Computed values

1. solid Cu(C13H17N2)2 (C13H17N2 has SMILES CCN=C(C)C=C([N-]C)c1ccccc1), molecular crystal, SG P-1, 2 f.u./primitive cell: rev-vdW-DF2 (remark: this method missed its lab check on differences between like compounds; this functional's sublimation energies depend on the pseudopotentials) static-lattice sublimation energy 164.8 kJ/mol, latent heat of sublimation at 298 K, estimated by subtracting 2RT from the static energy 159.8 kJ/mol, ΔE (crystal → unrelaxed gas-phase molecules) 170.1 kJ/mol, single-molecule energy change on optimisation in vacuo from the solid-state geometry -5.3 kJ/mol